Computed values

PSBr (P21/c) was studied in r²SCAN+rVV10, where its net magnetic moment μ equals 0.00 μB/atom.